Simulation summary

YNiAl4Ga2 (R-3m) was studied in LDA (remark: doubtful: it includes the strain energy of another functional's geometry), where its E_form equals -0.39 eV atom⁻¹.
Fe5Co2Ni (Cmm2, No. 35) (+2% uniaxial strain parallel to [100]) was studied in LDA, where its magnetic moment per atom equals 1.96 μB per atom.